With HISS, we obtain for Sn on Ga's site next to a vacancy of Ga in InGaZnO4 [P2/m] (with its cations ordered, net spin 1 μB at charge -1 and 0 μB at charge -2) (remark: one charge is never the lowest (negative U); from an extrapolated curve; such barriers missed their lab check, and real ones can be far lower) a ΔEb for hole capture, q = -2 (classical, from potential energy curves along the configuration coordinate) of 0.17 eV.
With DD-r²SCAN, we obtain for Ru(Zn) in zincite (zinc(II) oxide) (net spin 0 μB at charge +2 and 1 μB at charge +1, in a metastable form at charge +1) (remark: a lower electronic state was found; the carrier changes its orbital on the way; from an extrapolated curve; such barriers missed their lab check, and real ones can be far lower) an electron capture barrier Eb (classical, CCD, initial charge state q = +2) of 0.00 eV.
Calculations on Pd(Ga) in zinc-blende gallium(III) phosphide [F-43m, cubic] (net spin 2 μB at charge +1 and 3 μB at charge 0) with HISS (remark: the spin is unsure; from an extrapolated curve; such barriers missed their lab check, and real ones can be far lower) yield a ΔEb for hole capture, q = 0 (classical, from potential energy curves along the configuration coordinate) of 0.00 eV.
Calculations on Si on N's site next to interstitial H in β-Si3N4 [P63/m] (on the N site with 3 Si neighbours at a mean 1.74 Å, net spin 1 μB at charge -1 and 0 μB at charge -2, in a metastable form at charge -1) with DFT-r2SCAN (remark: one charge is never the lowest (negative U); the pair isn't bound at some charges; such barriers missed their lab check, and real ones can be far lower) yield an electron capture barrier Eb (classical, CCD, initial charge state q = -1) of 0.10 eV, a Marcus barrier for conduction-band electron capture by the -1 charge state of 0.20 eV and a Marcus hole-capture barrier, q = -2 of 0.53 eV.